Crystal  Symmetry  Method  Heat of formation [eV per atom]
DySbTe2Se  R3m, #160  r²SCAN+rVV10  -0.99
ReRu3  P6_3/mmc, #194  DFT-r2SCAN  -0.09
Ti5Ta  P-62m, #189  DFT-r2SCAN  0.07
Bi2ZnTiO6  Cm  r²SCAN+rVV10  -2.01
Sr16MnGe15O48  Fm-3m, #225  r²SCANh  -2.46
Li7TaO6  R3, #146  DFT-r2SCAN  -2.38
W31Ga  Fm-3m, #225  DFT-r2SCAN  0.02
arsenopyrite-type RuSbTe  P21/c  r²SCAN+rVV10  -0.37
Ca2Ni3Ga5  Ibam, #72  DFT-r2SCAN  -0.49
Sr5O4  I4/m, #87  DFT-r2SCAN  -2.55
In3GaP4  P-43m  DFT-r2SCAN  -0.39
Pt2Cu7  Cmcm, #63  DFT-r2SCAN  -0.05
Ag16Al15BSe8S24  P1, #1  r²SCANh  -0.87
Ag2CdSiTe4  I-42m, #121  DFT-r2SCAN  -0.22
MgZrN2  I41/amd  DFT-r2SCAN  -1.61
LiTiVO4  Imma  r²SCAN+U  -2.84